compound	system	functional	remark	electronic energy of adduct INT3 minus the sum of the electronic energies of the isolated reactants [kJ mol⁻¹]	electronic energy of the fourth saddle point (Si–N dissociation step) relative to the separated-reactant asymptote [kJ mol⁻¹]	electronic energy of the product complex relative to the isolated reactants [kJ mol⁻¹]
neutral Si–N hydrolysis of SiF3-NHSiF3 (Si3N4 cluster model) in water	associative pathway in pure water, 3 extra explicit H2O	ωB97M-V/SMD//B3LYP-D4	this method missed its lab check	-61.7	-53.6	-84.8